Calculations on Y2O3(110) on top of BaF2(110) with r2SCAN+rVV10 with HSE06 band edges yield a valence band offset ΔE_v (positive if lower in the substrate) of 2.88 eV and a conduction band offset ΔE_c (positive if lower in the substrate) of -0.273 eV.

Calculations on cubic CdSe(110) on top of SrBi2O4(100) with r2SCAN+rVV10 with HSE06 band edges yield a valence band offset ΔE_v (positive if lower in the substrate) of 0.991 eV and a conduction band offset ΔE_c (positive if lower in the substrate) of -1.15 eV.

With r2SCAN+rVV10 with HSE06 band edges, we obtain for cubic Pr2O3(110) on top of CuGaS2(101) (remark: 4f levels left out) a valence band offset ΔE_v (positive if lower in the substrate) of -1.38 eV and a conduction band offset ΔE_c (positive if lower in the substrate) of 1.48 eV.

With r2SCAN+rVV10 with HSE06 band edges, we obtain for TlI(010) on top of tetragonal ZrO2(100) a valence band offset ΔE_v (positive if lower in the substrate) of 1.99 eV and a conduction band offset ΔE_c (positive if lower in the substrate) of -1.45 eV.

Calculations on F-43m InSb(110) on P4mm BaTiO3(110) with r2SCAN+rVV10 with HSE06 band edges yield a valence band offset ΔE_v (positive if lower in the substrate) of 2.98 eV and a conduction band offset ΔE_c (positive if lower in the substrate) of -0.212 eV.

Calculations on BaSnF6(10-10) on top of TaON(100) with r2SCAN+rVV10 with HSE06 band edges yield a valence band offset ΔE_v (positive if lower in the substrate) of -4.08 eV and a conduction band offset ΔE_c (positive if lower in the substrate) of 0.593 eV.

Calculations on Pnma NdScO3(100) on P4mm BaTiO3(110) with r2SCAN+rVV10 with HSE06 band edges (remark: 4f levels left out) yield a valence band offset ΔE_v (positive if lower in the substrate) of -0.173 eV and a conduction band offset ΔE_c (positive if lower in the substrate) of 2.66 eV.

Calculations on MgPSe3(0001) on top of SnO2(101) with r2SCAN+rVV10 with HSE06 band edges yield a valence band offset ΔE_v (positive if lower in the substrate) of 1.74 eV and a conduction band offset ΔE_c (positive if lower in the substrate) of 1.89 eV.

With r2SCAN+rVV10 with HSE06 band edges, we obtain for YAlO3(100) on top of Rb2SnCl6(110) a valence band offset ΔE_v (positive if lower in the substrate) of 0.447 eV and a conduction band offset ΔE_c (positive if lower in the substrate) of 4.03 eV.

Calculations on BaF2(111) on top of SnSb2Te4(0001), lattice match 2 with r2SCAN+rVV10 with HSE06 band edges yield a valence band offset ΔE_v (positive if lower in the substrate) of -4.22 eV and a conduction band offset ΔE_c (positive if lower in the substrate) of 4.39 eV.

Calculations on Cmcm SnSe(010) on F-43m SiC(100), fit 2 with r2SCAN+rVV10 with HSE06 band edges yield a valence band offset ΔE_v (positive if lower in the substrate) of 1.19 eV and a conduction band offset ΔE_c (positive if lower in the substrate) of -0.540 eV.

With r2SCAN+rVV10 with HSE06 band edges, we obtain for Cu2CdSnTe4(001) on top of Cu2CdGeTe4(001) a valence band offset ΔE_v (positive if lower in the substrate) of -0.00125 eV and a conduction band offset ΔE_c (positive if lower in the substrate) of -0.0142 eV.